Task: estimate the r²SCAN+rVV10 result for the band of the twist of NH2 bonded to N and Rh (mixed with the rock of NH2 bonded to N and Rh; one mode per cell) at the reacting site after the step N2H4 → NHNH2* + H* (N2H4 dissociates at a bond to H) on uncovered (111) face of rhodium (lateral cell size 1.0 nm²) (remark: the product may have lower forms).
Answer: band composition (share of the assigned motion) 69 %

Task: estimate the r²SCAN+rVV10 result for polar o-HfO₂ with 6.25% of the cations replaced by Sn ((111) thin film, in-plane biaxial strain 0%, one Hf₃₀Sn₂O₆₄ quasirandom supercell, homogeneous ferroelectric switching along the polar/spacer layer-exchange path) (remark: not checked against measurements).
Answer: polarisation switching barrier 75.0 meV per formula unit, energy of the switched state relative to the initial state, with the dopant sites unchanged 0.0 meV per formula unit, half of the polarisation reversal 2P_s along the c-axis 52.6 μC/cm² and spontaneous polarization along the film normal 30.6 μC/cm²

Q: What does DD-PBE0 on HSE06 geometries give for Zr on In's site next to a vacancy of In in bixbyite In2O3 in Ia-3 (charge -1, spin 1/2, on the In site with 6 O at a mean 2.18 Å and the In site with 6 O at a mean 2.19 Å, about C1 symmetry, nucleus: Zr with 6 O at 1.97 to 2.26 Å, part of the defect, 5.37 Å from the atom with the most spin) (remark: this charge is never the stable one; the isotropic part lacks core polarization)?
A: The b(⁹¹Zr) (axial hf coupling, A∥ = a + 2b) is -0.04 MHz.

Q: What does DFT (r2SCAN) give for an O atom (bonded to 3 In; 3.09 Å from the defect) at an O vacancy (charge +2; the missing O was bonded to 1 In and 2 Ga; nearest metals Ga at 2.1 Å, Ga at 2.2 Å, In at 2.8 Å, In at 3.4 Å and In at 3.5 Å) in amorphous indium gallium zinc oxide with an atomic ratio of In:Ga:Zn = 3:1:1 (remark: such values missed their lab check; a learned potential made the glass)?
A: The ¹⁷O NMR quadrupolar coupling parameter C_Q is 3.96 MHz and the asymmetry parameter η of the electric field gradient tensor is 0.28.

Task: estimate the HSE06 + one-dimensional multiphonon theory result for the Bi–Ni complex (Bi_Si–Niᵢ) in diamond cubic silicon in Fd3̄m (N↑ − N↓ equivalent to 0 μB at q = +1 and 1 μB at q = 0) (remark: the pair isn't bound at some charges; other routes probably dominate; such values missed their lab check badly, and real capture can be far faster).
Answer: direct multiphonon electron capture cross-section at 300 K, charge state +1 1.8e-14 cm², direct multiphonon electron capture cross-section at 150 K, charge state +1 2.2e-14 cm², direct multiphonon electron capture cross-section at 450 K, charge state +1 1.8e-14 cm², direct multiphonon rate coefficient for electron capture at T = 300 K into the defect with initial charge q = +1 3.7e-07 cm³/s and apparent activation energy for thermally activated electron capture, from σn(T) near 300 K, capture at charge +1 0.00 eV

Task: estimate the r²SCAN with a full core hole result for an O atom (neighbours Zn at 1.90 Å (which has 4 O), Zn at 1.90 Å (4 O), Zn at 2.00 Å (4 O), Zn at 2.05 Å (4 O)) in amorphous indium gallium zinc oxide with an atomic ratio of In:Ga:Zn = 5:1:6 (no defects, quench #6, broadening = 1 eV, energy calibrated to expt. ZnO peak) (remark: such values missed their lab check; a learned potential made the glass).
Answer: O K-edge onset energy (σ = 0.25 Mb) 532.19 eV, center of gravity of the O K-edge absorption from 528 to 548 eV 538.75 eV, photon energy of the 1st of 4 absorption maxima at the oxygen K edge 534.2 eV, O K-edge XAS peak position (peak 2 of 4) 537.1 eV, O K-edge XANES peak position (peak 3 of 4) 543.5 eV and O K-edge NEXAFS peak position (4th of 4) 545.5 eV

Q: What does r²SCAN on r²SCAN+rVV10 geometries give for a C atom (bonded to 3 H and Si; one of 3 alike) of intact adsorbed SiMe3F on Ir(111)-(2×2) with 0.25 ML of O in fcc sites (areal coverage of 0.98 per square nanometer)?
A: The Bader effective charge of carbon in the ground state is -0.77 e and the range of initial-state C 1s core-level shifts among like atoms (max − min) is 0.08 eV.

Q: What does HSE06 on r²SCAN geometries give for an In atom (bonded to 6 O at 2.14 to 2.39 Å) in amorphous indium gallium zinc oxide with an atomic ratio of In:Ga:Zn = 10:1:1 (undefected host, quenched structure no. 5) (remark: such values missed their lab check, which had only other elements; a learned potential made the glass)?
A: The ¹¹⁵In C_Q is -121 MHz.

Task: estimate the LAK + Landauer transport result for Ag substituting for Al at the Σ5 (310)[001] symmetric tilt grain boundary in L12 Al3Sc (1.89 solute atoms per nm²) (remark: the same calculation in r2SCAN missed its lab check on pure metals' clean boundaries; may not be converged).
Answer: ΔRA relative to the clean boundary 0.18 fΩ m², specific resistance 1.99 fΩ m², mean electron reflection probability 53.4 % and Landauer conductance per unit cross-sectional area 0.2686 ×10¹⁵ S/m²

Q: What does LC-ωPBE-D3(BJ)/SMD//B3LYP-D4 give for silicon–carbon bond rupture by F⁻ together with NH₄⁺ in water for the Si(OH)F₂–CH₃ cluster representing a low-k organosilicate (3 additional explicit water molecules, 1 M preassociated etchant, alternative associative pathway, not the lowest path found) (remark: this method missed its lab check)?
A: The Δ‡G at 25 °C (greatest increase from the reactants or any preceding local minimum) is 157.1 kJ mol⁻¹.

Task: estimate the HISS result for a Se vacancy with added F near the interface of h-BN on monolayer WSe2 (1.6 Å into the monolayer WSe2 from interface 1) (remark: one site in one model; one charge is only metastable; includes a wider rearrangement of the stack; the same calculation in HSE06 missed its lab check).
Answer: Fermi level at the -1/-2 charge-state crossover, relative to the monolayer WSe₂ VBM 2.00 eV

Q: What does collision-limit rate theory on CCSD(T)//ωB97X-D3(BJ) give for the metathesis reaction AlH₂(CH₃) + BH₃ → AlH₃ + BH₂CH₃ in the gas phase (remark: not checked against measurements; no saddle was found, and the real rate may be far lower; the pair may be trapped as a complex)?
A: The log10 of an upper limit on the rate constant (cm³ molecule⁻¹ s⁻¹) at 100 °C in the high-pressure limit is -9.2, the log10 of an upper limit on the rate constant (cm³ molecule⁻¹ s⁻¹) at 200 °C in the high-pressure limit is -9.2, the log10 of an upper limit on the rate constant (cm³ molecule⁻¹ s⁻¹) at 300 °C in the high-pressure limit is -9.2 and the log10 of an upper limit on the rate constant (cm³ molecule⁻¹ s⁻¹) at 400 °C in the high-pressure limit is -9.1.